Simulation summary

WC (tungsten carbide) (No. 187), free-standing (0001) nanofilm (thickness 2.41 nm), 17-atomic-layer slab, W termination on both surfaces, 300 K, current ∥ [11-20]; r2SCAN (remark: not checked against measurements); ballistic conductance per unit width G/W: 9.54 G₀/nm; specific ballistic conductance Gb/A: 0.306 ×10¹⁵ S/m²; (G_bal/A)/(G_bal/A)_bulk: 1.16; electrical conductivity normalized to the bulk value for the same constant relaxation time: 1.14
CHOH on Cp-precovered Mo(110) (2.3 Cp/nm²), simulation cell of 1.75 nm² in the surface plane; RPBE//rev-vdW-DF2 (remark: the same calculation in rev-vdW-DF2 missed its lab check on clean surfaces); reaction energy to form it from the gases CH4, H2O and H2: 1.98 eV
dried non-crystalline SiO2 featuring exposed, strained Si sites and free OH groups at an areal density of 1.4 nm⁻², reaction O-H* + Ge2H6 → O-GeH2(GeH3)* + H2, 1.45 nm² surface unit cell, gas-phase pressure of 10 Pa; transition-state theory on ωB97M-V//r2SCAN+rVV10 (remark: r2SCAN+rVV10 missed its lab check on sticking probabilities; one patch of a glass that a learned potential made; the slab has a lower form; with estimated vibrations); log10(net TOF / s⁻¹) at 150 °C, without competing reactions: -19.6; log10(net TOF / s⁻¹) at 250 °C, without competing reactions: -16.0; log10(net TOF / s⁻¹) at 350 °C, without competing reactions: -13.5; log10(net TOF / s⁻¹) at 450 °C, without competing reactions: -11.7
hydroxylated m-ZrO2(-111), bridging OH coverage 4.5 nm⁻², reaction O-H* + MoCl5 → O-MoCl4* + HCl at a full inhibitor layer of butylphosphonic acid (bound by BuPO3H2 + OH* → PC4H10O3* + H2O; 4.5 per nm²), less one molecule per cell,, lateral cell area: 1.33 nm²; rev-vdW-DF2//r2SCAN+rVV10 (remark: not checked against measurements; a surface atom is drawn up, over an unknown barrier; other bonds change too; the reference layer relaxed to a lower form); reaction energy from the separated reactants to the adsorbed products: -1.16 eV
reaction MoO2I(g) + e⁻ → MoOI(g) + O⁻(g); ωB97M-V//ωB97X-D3(BJ) (remark: not checked against measurements; unsure, as CCSD(T) disagrees); thermochemical threshold at 0 K: 4.56 eV
monoclinic Hf0.5Zr0.5O2, space group P21/c, doped with gadolinium (6.25% of cation sites) and containing 1.56% compensating oxygen vacancies, in-plane lattice fixed to the polar phase's (111) plane at +3% biaxial strain, most stable orientation of this phase, one Hf15Zr15Gd2O63 special quasirandom structure; HSE06 on r2SCAN+rVV10 geometries (remark: not checked against measurements; 4f levels left out); theoretical band gap Eg (counting any defect levels): 5.35 eV
elementary step Si2H6_ad → 2 SiH3_ad on Ru(0001) with an O precoverage of 5.9 × 10¹⁴ atoms/cm², simulation cell of 1.02 nm² in the surface plane; rev-vdW-DF2 (remark: this method missed its lab check on clean surfaces' barriers; an adsorbate has partly split; it may split as it lands); intrinsic activation energy of the surface step, from the adsorbed reactant: 0.55 eV
bond scission in MoO(HCl)NCl3* to give MoONCl3* and HCl* on a β-Mo2N(001) slab terminated by Mo and N atoms; optB88-vdW//rev-vdW-DF2 (remark: the same calculation in rev-vdW-DF2 missed its lab check; only an estimate, as no saddle converged); intrinsic activation energy of the surface step, from the adsorbed reactant: 0.24 eV
Ru substituting for Si at the (131) twin boundary in C54 TiSi2, substituting for Si 1.0 Å from the boundary plane, one solute atom per 0.73 nm², with a the shortest axis and c the longest; r2SCAN (remark: not checked against measurements); ΔE_seg from a substitutional site in bulk TiSi2 (negative = attractive): -0.97 eV
amorphous indium gallium oxide with an atomic In:Ga ratio of 3:1, O atom (bonded to 3 In; 3.64 Å from the defect) at an O vacancy (charge +2; the missing O was bonded to 3 In and 1 Ga; nearest metals In at 2.2 Å, Ga at 2.3 Å, In at 2.3 Å, In at 2.8 Å and Ga at 3.1 Å); HSE06 on r2SCAN geometries (remark: such values missed their lab check; a learned potential made the glass); nuclear quadrupole coupling constant C_Q of ¹⁷O: 3.30 MHz
amorphous Al2O3 with 7.2 F per nm², top Al atom (originally bonded to 2 O and 2 F) carrying 1 CO, 1.11 nm² cell; r2SCAN+rVV10 (remark: a state may be metastable; one patch of a glass that a learned potential made; the surface is metastable, as it has a lower form); Bader charge q of the aluminum atom: 2.60 e; net Bader charge of all ligands: 0.01 e; outward shift of the Al atom: -1.14 Å; bond length from the Al atom to its nearest bonded surface atom: 1.81 Å; Nb(Al–surface), remaining: 5
P-doped silica glass (PSG, atomic P/Si = 1/8, Si32P4O74 supercell), reaction Si-O + HF → Si-F + H-O of one molecule with one Si-O bond, representative scissile bond of 1.6 Å, attacked Si center 4-fold coordinated by O, departing O 2-fold by Si with a bond angle of 156°; PBE0-D3(BJ) on r2SCAN+rVV10 geometries (remark: the same calculation in r2SCAN+rVV10 missed its lab check on reaction energies; the glass is a bond-switching model); overall reaction energy from the free gas molecule and guest-free glass to the product (negative if downhill): 0.23 eV
the reaction Rh(cod)(Cp)* → Rh(cyclo[CCHCHCHCH])(cod)* + H* on Rh(111) precovered with 10.2 H per nm², 1.57 nm² cell, cod: 1,5-cyclooctadiene; r2SCAN+rVV10//rev-vdW-DF2 (remark: the same calculation in rev-vdW-DF2 missed its lab check on clean surfaces' barriers; the barrier may be too high, as the path starts above the reactants' lowest state; the slab's lower magnetic state isn't used); intrinsic activation energy of the surface step, from the adsorbed reactant: 0.45 eV; coverage-induced shift of the transition-state energy from its clean-surface value, both relative to the gas phase: 0.07 eV
the gas-phase dissociative electron attachment e⁻ + NbF5(PH3) → NbF4(PH3) + F⁻; B2GP-PLYP-D3(BJ)//ωB97X-D3(BJ) (remark: not checked against measurements); thermochemical threshold at 0 K: 1.99 eV
low-density a-InGaZnO4 (ρ = 5.24 g/cm³), In atom (bonded to 5 O; 3.70 Å from the defect) at interstitial H (charge -1; as H on metal; nearest metals In at 1.8 Å, Zn at 2.7 Å, Zn at 2.7 Å, Ga at 2.9 Å and Ga at 3.3 Å); LAK on r2SCAN geometries (remark: such values missed their lab check, which had only other elements; a learned potential made the glass; usually not the lowest form at this charge); ¹¹⁵In NQCC (C_Q): 173 MHz
interstitial H in amorphous In-Ga-Zn oxide (In:Ga:Zn = 1:3:2), 168-atom sample no. 7, Fermi level at the conduction band minimum, against ½H2; r2SCAN (remark: a learned potential made the glass; not checked against measurements); minimum formation energy among the sites for charge +1: -0.74 eV; minimum E_form over sites (q = -1, non-hydride structures omitted at q = -1): 0.54 eV; ΔEf of OH adjacent to two trapped electrons at its lowest-energy site (q = -1): 0.07 eV
disordered RuO2 layer on Ru(0001), with 3.8 OH per nm² (a model of ruthenium's native oxide), reaction MoCl5 → MoCl4* + Cl* at a full inhibitor layer of (dimethylamino)trimethylsilane (bound by SiMe3(NMe2) + H* → SiC3H9* + C2H7N; 2.5 per nm²), less one molecule per cell,, 1.57 nm² surface unit cell, gas-phase pressure of 10 Pa; transition-state theory on r2SCAN+rVV10 (remark: not checked against measurements; one patch of a glass that a learned potential made; the product can fall back, so it assumes a further step that takes 1 s; with estimated vibrations); log10(net TOF / s⁻¹) at 250 °C, without competing reactions: -1.2; log10(net TOF / s⁻¹) at 400 °C, without competing reactions: -4.1; log10(net TOF / s⁻¹) at 550 °C, without competing reactions: -6.0
a free-standing (010) film of 6 cation layers cut from monoclinic (P21/c) HfO2, 1×2 cell, bare; r2SCAN+rVV10 (remark: not checked against measurements); average Bader charge on the cations of cation plane 1, counting inwards from the surface (mean of the two sides): 2.61 e; average Bader charge on the cations of cation plane 2, counting inwards from the surface (mean of the two sides): 2.64 e; average Bader charge on the cations of cation plane 3, counting inwards from the surface (mean of the two sides): 2.65 e
Sn(SiH3)3 + SiH3 dissociation channel of the isolated Sn(SiH3)4 molecule; CCSD(T)//ωB97X-D3(BJ) (remark: not checked against measurements); BDE at 0 K: 2.74 eV
gas-phase reaction Al(CH3CH(CH3)O)(CH3)2 + Si(OH)(OSiH3)3 → Al(OSi(OSiH3)3)(CH3)2 + CH3CH(CH3)OH, second reactant: a molecular model of a lone silanol; surface modeled: silica; collision theory for hard spheres 5 Å across (remark: not checked against measurements; no saddle was found, and the real rate may be far lower; the pair has a much lower bound form, so the molecule may stay on the site instead); common logarithm of an upper bound on the second-order rate coefficient in cm³ molecule⁻¹ s⁻¹ at 100 °C in the infinite-pressure limit: -9.6; common logarithm of an upper bound on the second-order rate coefficient in cm³ molecule⁻¹ s⁻¹ at 200 °C in the infinite-pressure limit: -9.5; common logarithm of an upper bound on the second-order rate coefficient in cm³ molecule⁻¹ s⁻¹ at 300 °C in the infinite-pressure limit: -9.5; common logarithm of an upper bound on the second-order rate coefficient in cm³ molecule⁻¹ s⁻¹ at 400 °C in the infinite-pressure limit: -9.5
(2×1)-reconstructed Ge(100) surface with each dimer atom capped by a single H, etch step (*Ge)2(*GeH)GeH + H2O(g) + H2O(g) → (*Ge)(*GeH)GeH(OH) + *GeH + H2O(g) (H2O breaking the Ge-Ge back bond, with a second H2O as the proton's relay), periodic slab with a lateral area of 1.28 nm²; r2SCAN+rVV10; d(Ge–O) of the new bond in the product: 1.79 Å; d(Ge–H) of the new bond in the product: 1.54 Å
amorphous In-Ga-Zn oxide (In:Ga:Zn = 1:3:6), O atom (bonded to 1 Ga and 3 Zn; 3.79 Å from the defect) at interstitial H (charge -1; as a hydroxyl; nearest metals Zn at 2.4 Å, Zn at 2.5 Å, Ga at 2.8 Å, Ga at 2.9 Å and Zn at 2.9 Å); r2SCAN (remark: such values missed their lab check; a learned potential made the glass; it may ionize in a larger cell; metals trap two of the electrons, and in HSE06 such forms are almost never as stable as charge +1); nuclear quadrupole coupling constant C_Q of ¹⁷O: -2.10 MHz; quadrupole asymmetry parameter η: 0.58
α-aluminum fluoride, Co_i, dopant-favourable growth limit, μ_Co − μ_Co(elemental) = 0 eV; r2SCAN with HSE06 band edges (remark: a lower state may be missing; an unsure finite-size correction; the guest may have taken a host atom's site; not checked against measurements); charge-state +3 formation energy (EF at the VB maximum): -8.08 eV
pair of neutral Te and W atoms in vacuum, lowest-lying state found, measured from the free-atom dissociation limit; scalar-relativistic ωB97M-V (remark: not checked against measurements); interaction potential at an internuclear distance of 0.9 Å: 470.1 eV; interaction potential at an internuclear distance of 1 Å: 300.1 eV